DFT results

Crystal & Symmetry & Case & Theory & Remark & Result \\
\hline
ScZnIn & P-62m & - & PBEsol & - & average volume per atom 19.2 Å^3/atom \\
cubic Co8Mn3AlGa4 & Pm-3m & - & HSE06 & doubtful: it includes the strain energy of another functional's geometry & heat of formation -0.18 eV per atom \\
rhombohedral CdCN2 & R-3m & - & HSE06 & - & computed width of the largest electronic gap close to EF 3.629 eV; computed HOMO-LUMO gap 3.629 eV \\
orthorhombic InAl4AsSb2P2 & Imm2 & - & HSE06 & - & mean P–neighbor distance (4 nearest neighbors) 2.453 angstrom \\
monoclinic MgSc2CSb & P2/m & B atom occupying a C lattice site, 1 in 6 & HSE06 & - & average DOS within approximately ±0.4 eV of the Fermi level 0.285 states/eV per atom \\
La4YSe5 & I4/mmm & (110) surface, 8.9 Å film & r2SCAN+rVV10 & - & average DOS within approximately ±0.2 eV of the Fermi level 0.466 states/eV per atom \\
MnCo2CSn & P4/mmm & Pd substituting for Co, 1 in 12 & r2SCAN & - & average DOS within approximately ±0.4 eV of the Fermi level 0.559 states/eV per atom; spin polarization near EF -33.64 %; total magnetization of the cell 27.23 μ_B; maximum site-projected spin moment 2.842 μ_B \\
hexagonal IrZnGa & P-62m & - & PBEsol & - & computed band gap Eg 0.00 eV \\
orthorhombic Mg2Zn3S4Se(010) slab & Imm2 & 7.8 Å film & HSE06 & - & computed Eg^dir 3.438 eV \\
trigonal Sn5Te7 & P-3m1 & Bi atom occupying a Sn lattice site (site 2 of 3), 1 in 15 & r2SCAN+rVV10 & - & average DOS within approximately ±0.4 eV of the Fermi level 0.468 states/eV per atom \\
hexagonal Co2Al5 & P63/mmc & In atom occupying an Al lattice site (next to 10 Al and 3 Co), 1 in 20 & HISS & - & average DOS within approximately ±0.4 eV of the Fermi level 0.133 states/eV per atom \\
orthorhombic Pb4S3Te & Amm2 & Br atom occupying a Te lattice site, 1 in 4 & PBEsol & - & computed HOMO-LUMO gap 0.000 eV \\